Simulation summary

| formula | case | theory | remark | result |
|---|---|---|---|---|
| amorphous InGaZnO_x (In/Ga/Zn molar ratio 3/1/1) | O atom (bonded to 1 In, 1 Ga and 2 Zn; 2.92 Å from the defect) at an O vacancy holding two H (charge +2; as one H on metal and a hydroxyl; the missing O was bonded to 3 In; nearest metals In at 1.8 Å, In at 2.5 Å, In at 2.7 Å, Zn at 3.3 Å and In at 3.5 Å) | DFT-r2SCAN | such values missed their lab check; a learned potential made the glass | C_Q(¹⁷O) -3.18 MHz; EFG tensor asymmetry 0.19 |
| amorphous InGaZnO_x (In/Ga/Zn molar ratio 1/1/2) | O atom (bonded to 2 In and 1 Zn; 2.97 Å from the defect) at an O vacancy holding one H (charge +1; as H on metal; the missing O was bonded to 2 In and 2 Zn; nearest metals Zn at 1.8 Å, In at 2.1 Å, In at 2.3 Å, Zn at 2.5 Å and In at 3.1 Å) | HSE06 on r2SCAN geometries | such values missed their lab check; a learned potential made the glass | C_Q(¹⁷O) 3.85 MHz |
| amorphous In-Ga-Zn oxide (In:Ga:Zn = 4:2:3) | O atom (bonded to 2 In, 1 Ga and 1 Zn; 2.77 Å from the defect) at an O vacancy (charge 0; the missing O was bonded to 3 In and 1 Zn; nearest metals In at 1.9 Å, In at 2.2 Å, Zn at 2.3 Å, In at 2.3 Å and Zn at 3.2 Å) | HSE06 on r2SCAN geometries | such values missed their lab check; a learned potential made the glass; it may ionize in a larger cell | C_Q(¹⁷O) 1.94 MHz |
| amorphous In-Ga oxide (In:Ga = 3:1) | O atom (bonded to 3 In and 1 Ga; 2.84 Å from the defect) at an O vacancy (charge 0; the missing O was bonded to 1 In and 2 Ga; nearest metals Ga at 1.6 Å, Ga at 1.9 Å, In at 2.0 Å, Ga at 3.2 Å and In at 3.2 Å) | DFT-r2SCAN | such values missed their lab check; a learned potential made the glass | C_Q(¹⁷O) -2.12 MHz; EFG tensor asymmetry 0.35 |